Computed values

Q: What does DD-PBE0 on r2SCAN geometries give for one extra Mg atom in a BPSG network with three B and two P to every 14 Si (defect charge +2, E_F at mid-gap, mean over cells (lowest-energy site in each)) (remark: not checked against measurements; the glass is a bond-switching model)?
A: The solution energy referenced to the isolated Mg atom is -4.11 eV.

Q: What does HSE06 hybrid DFT give for Ga-site Sb in zinc blende gallium phosphide (lowest-energy configuration for each charge state) (remark: it may have changed its form; not checked against measurements)?
A: The ΔE_form (-2% biaxial strain, (001) plane, q = 0) is 146 meV and the formation energy relative to the unstrained crystal at -1% strain under [110] uniaxial stress, defect charge 0 is 2 meV.